Simulation summary

| compound | system | theory | remark | result |
|---|---|---|---|---|
| Sn-doped InAs (F-43m, 2.8×10²⁰ cm⁻³, 1.56% of In sites substituted) | periodically repeated neutral impurity, at the pure host's r2SCAN+rVV10 lattice constants, SOC not included | LAK on r2SCAN geometries | the same calculation in HSE06 missed its lab check; the Fermi level is uncertain; the sampled k-points may miss some valleys | Fermi level above the valence band edge 1.618 eV; rise of the absorption edge 1.110 eV |
| β-Ga2O3 (C2/m) with Ti on 2.5% of the Ga sites (9.5×10²⁰ cm⁻³) | periodic array of neutral dopants, site beside 6 O, at the undoped r2SCAN lattice, no spin-orbit coupling | r2SCAN | the same calculation in HSE06 missed its lab check; dopant states pin the Fermi level, so the carrier count is an estimate | Fermi level above the valence band edge 3.382 eV; rise of the absorption edge 0.419 eV |
| InGaZnO4:Ti (R3m, 25% substitution on the In site, [Ti] = 3.1×10²¹ cm⁻³) | Ga/Zn layer-ordered crystal, periodic neutral dopants, pristine r2SCAN cell, no SOC | TASK on r2SCAN geometries | the same calculation in HSE06 missed its lab check; dopant states pin the Fermi level, so the carrier count is an estimate | Fermi level above the valence band edge 3.269 eV; rise of the absorption edge 0.602 eV |
| 4H-SiC (P63mc) with As on 2.08% of the Si sites (1.0×10²¹ cm⁻³) | periodic array of neutral dopants, site beside 4 C (quasi-cubic), at the undoped r2SCAN lattice, site symmetry 3m, no spin-orbit coupling | HSE06 on r2SCAN geometries | this method missed its lab check; another form is close in energy, and other methods may prefer it | Fermi level above the valence band edge 3.412 eV; optical effective mass of the electrons 0.429 m_e; unscreened plasma energy 1.80 eV |
| P-4m2 phase of Si3Ge with bismuth substituted for 2.08% of its silicon atoms (7.5×10²⁰ dopants per cm³) | ordered alloy, periodic array of neutral dopants, site beside 2 Si and 2 Ge, at the undoped r2SCAN lattice, site symmetry mm2, no spin-orbit coupling | TASK on r2SCAN geometries | the same calculation in HSE06 missed its lab check; another form is close in energy, and other methods may prefer it; the sampled k-points may miss some valleys | Fermi level above the valence band edge 1.121 eV; optical effective mass of the electrons 0.442 m_e; unscreened plasma energy 1.53 eV |
| ZnO (P63mc) with La on 2.78% of the Zn sites (1.2×10²¹ cm⁻³) | periodic array of neutral dopants, at the undoped r2SCAN lattice, no spin-orbit coupling | TASK on r2SCAN geometries | the same calculation in HSE06 missed its lab check | Fermi level above the valence band edge 3.191 eV; rise of the absorption edge 1.264 eV; optical effective mass of the electrons 0.463 m_e; unscreened plasma energy 1.87 eV |
| GaN (space group P63mc) with 2.08% S occupancy of the N sites (9.2×10²⁰ S atoms per cm³) | periodically doped with neutral impurities, r2SCAN cell parameters from before doping, excluding SOC | HSE06 on r2SCAN geometries | this method missed its lab check | Fermi level above the valence band edge 4.302 eV; rise of the absorption edge 1.271 eV; optical effective mass of the electrons 0.403 m_e; unscreened plasma energy 1.77 eV |